First-principles data

Task: estimate the PBE0-D3(BJ)//ωB97X-D3(BJ) result for the gas-phase abstraction NbH3Cp2 + H → NbH2Cp2 + H2 (remark: the same calculation in ωB97M-V missed its lab check on transition metals' reaction enthalpies).
Answer: reaction enthalpy ΔH<sub>r</sub> (298 K) -168.4 kJ/mol

Q: What does HSE06-D3(BJ)//r2SCAN+rVV10 with a ωB97M-V cluster correction give for the etch step (*Ge)2GeCl2 → the surface without it + GeCl2(g) (GeCl2 leaving; once the site has reacted with 1 Cl2) on (100)-(2×1) Si<sub>0.5</sub>Ge<sub>0.5</sub> with one Cl on each dimer atom (at a site where one Ge atom starts bonded to Cl at 2.14, Cl at 2.25, Ge at 2.43, Ge at 2.53 Å, 1.22 nm² cell) (remark: r2SCAN+rVV10 missed its lab check on desorption; includes the strain of a crowded layer; one random arrangement of the alloy)?
A: The ΔE<sub>rxn</sub> (to separated products) is 0.96 eV and the desorption energy of the volatile product is 0.38 eV.

Task: estimate the rev-vdW-DF2 result for adsorbed NbCl<sub>3</sub> on Si-terminated NbSi<sub>2</sub>(10-12) (remark: this method missed its lab check on binding energies; the surface itself rearranges).
Answer: harmonic Gibbs free energy of adsorption at 10 Pa and 200 °C -2.83 eV, harmonic Gibbs free energy of adsorption at 10 Pa and 300 °C -2.53 eV and harmonic Gibbs free energy of adsorption at 10 Pa and 400 °C -2.23 eV

Q: What does transition-state theory on optB88-vdW//r2SCAN+rVV10 give for the reaction Hf(OiPr)4 → C12H27HfO4* + H* (by C-H scission; Hf(OiPr)4 = tetraisopropoxohafnium) on bare Mo(110) (1.54 nm² cell, gas at 10 Pa) (remark: r2SCAN+rVV10 missed its lab check on sticking probabilities; with estimated vibrations)?
A: The log10 of the net rate per site in s⁻¹ at 150 °C, for this reaction in the absence of competing ones is 4.1, the log10 of the net rate per site in s⁻¹ at 250 °C, for this reaction in the absence of competing ones is 4.1, the log10 of the net rate per site in s⁻¹ at 350 °C, for this reaction in the absence of competing ones is 4.0 and the log10 of the net rate per site in s⁻¹ at 450 °C, for this reaction in the absence of competing ones is 4.0.